Computed values

Formula; Space group; Case; Theory; Result
ordered SnS0.5Se0.5Te; #156; I_Te defect (site 2 of 2), 1 out of 8; PBE+D3(BJ); substitution energy -0.78 eV
Tl2PbSnTe4; #12; (100) surface plane, slab thickness = 22.2 Å; PET-OMAD-S (machine-learned potential); surface energy σ 0.33 J m-2
ZrTa2Si9C12; #157; -; r2SCAN+rVV10; density of states within about 0.4 eV of the Fermi energy 0.205 states/eV per atom
CoCu2; #139; -; MEAM (force field); "c44 79.17 GPa; ν (Hill average) 0.328; speed of sound (longitudinal, polycrystalline) 5.237 km s⁻¹; polycrystalline shear wave velocity 2.651 km s⁻¹; Debye temperature from elastic constants 389.9 K"